Computed values

crystal	symmetry	functional	result
Ni2ZnP2	C2/m	r2SCAN	interband part of Im ε(ω) at a photon energy of 3 eV 14; interband part of Im ε(ω) at a photon energy of 5 eV 11
Zr6Ru7Al16	Fm-3m	r2SCAN	g(EF) 0.53 per eV per atom